{"compound": "AuCuF6", "space_group": "P21/c", "method": "r²SCAN", "square root of the a-axis mean-square displacement of F at 298 K [angstrom]": 0.118, "rms vibrational amplitude of F in the b direction at 298 K [angstrom]": 0.123, "square root of the c-axis mean-square displacement (MSD) of F at 298 K [angstrom]": 0.120}